- Tl5AuCl4 (I4/m, #87): r2SCAN+rVV10 energy above hull 76 meV/atom, cohesive energy 2.99 eV/atom, density 7.45 g/cm³, formation energy with spin-orbit coupling -0.822 eV/atom
- NaTl2Ni2F7 (I4/mmm, #139): r2SCAN+U mean Bader charge (Na) 0.93 e, mean Bader charge (Tl) 0.86 e, mean Bader charge (Ni) 1.48 e, mean Bader charge (F) -0.80 e
- Ca2IrPd3Ga4 (P-4m2, #115): r²SCAN resistivity times mean free path along worst axis 21.3 ×10⁻¹⁶ Ω m²
- Ca4In5Ga2 (P2/m): r²SCAN interband ε2 (3 eV) 8.8, interband ε2 (5 eV) 4.0
- VNi12Sn3 (P4/mmm): r²SCAN net moment 0.0 μB/atom
- CaPt2Zn9 (I41/amd, #141): r²SCAN states at the Fermi level 0.49 per eV per atom
- Bi6Ti3WO18 (P1): r²SCAN field gradient Vzz (W) 11.9 ×10²¹ V/m², field gradient's asymmetry (W) 0.54
- Ba2NpO2(PO4)2 (C2/m, #12): r2SCAN+U site moments (Np) 0.80 μB
- SrSnI4 (C2/m), 119Sn Mössbauer spectrum: r2SCAN+rVV10 isomer shift against CaSnO3 or SnO2 (Sn) 4.06 mm/s, quadrupole splitting (Sn) -0.08 mm/s, field gradient Vzz (Sn) 0.97 ×10²¹ V/m², field gradient's asymmetry (Sn) 0.45
- NiRh3Al4 (P4/mmm, #123): r²SCAN mean Bader charge (Ni) -1.69 e, mean Bader charge (Rh) -2.13 e, mean Bader charge (Al) 2.02 e
- Cs5PbS4 (Pmmn, #59): r2SCAN+rVV10 field gradient Vzz (Pb) 5.44 ×10²¹ V/m², field gradient's asymmetry (Pb) 0.38
- MnRh5Pd2 (I4/mmm, #139): r²SCAN mean Bader charge (Mn) 0.93 e, mean Bader charge (Rh) -0.15 e, mean Bader charge (Pd) -0.08 e
- La4Ti5Te3O24 (P1, #1): r²SCAN electron mass (at 3° from [101]) 2.6 m_e, electron mass (at 17° from [1−1−1]) 9.0 m_e, electron mass (at 16° from the normal to the ac plane) 46 m_e
- GaBi (Cmcm): HSE calculated band gap 0.0 eV
- K2NiCl4 (I4/mmm, #139): r2SCAN+U+rVV10 shifted to the HSE06 gap refractive index at long wavelengths 1.72, electronic permittivity 2.96, refractive index at 589 nm 1.75, birefringence at long wavelengths 0.024, birefringence at 589 nm 0.033, Abbe number 28
- C4H12O6P2 (P-1, #2): r2SCAN+rVV10 electron density of states mass 1.2 m_e, effective density of conduction states at 300 K 3.2e+19 per cm³, distance to the next conduction band 0.89 eV, hole mass 3.3 m_e, hole density of states mass 3.1 m_e, effective density of valence states at 300 K 1.4e+20 per cm³
- Ca2Pt2InSn3 (Cm, #8): r²SCAN states at the Fermi level per eV per atom of its element (Ca 3d) 0.26, states at the Fermi level per eV per atom of its element (Pt 5d) 0.19, states at the Fermi level per eV per atom of its element (In 5s) 0.10, states at the Fermi level per eV per atom of its element (In 5p) 0.26, states at the Fermi level per eV per atom of its element (Sn 5s) 0.082, states at the Fermi level per eV per atom of its element (Sn 5p) 0.29
- K2Li2ZrO4 (C2/m, #12): HSE calculated band gap 5.3 eV
- Mg9InAl2 (P4/mmm): r²SCAN colour CIELAB (L*) 93, colour CIELAB (a*) -1, colour CIELAB (b*) -1, colour CIELAB (C*) 1
- Cr2Ni5Ru (Immm): r²SCAN absorption of a small sphere in water (400 to 700 nm) 11 μm²/μm³, absorption of a small sphere in water (700 to 1350 nm) 3.1 μm²/μm³
- Lu6MoSb2 (P-62m, #189): r2SCAN+rVV10 interband ε2 (0.5 eV) 44, interband ε2 (0.75 eV) 32, interband ε2 (1 eV) 25, interband ε2 (1.25 eV) 25, interband ε2 (1.5 eV) 22, interband ε2 (2 eV) 23
- Hf2TiIr3 (Immm, #71): r²SCAN states at Fermi level with spin-orbit coupling 0.38 per eV per atom, cohesive energy with spin-orbit coupling 7.02 eV/atom
- Y3Ru2Ge4 (C2/m): r²SCAN mean interband ε2 from 800 to 2500 nm 32
- FrCl3 (Pnma): r2SCAN+rVV10 electrons per atom (filled shells, Cl 3p) 5.3, band centre from the valence band top (filled shells, Cl 3p) -1.75 eV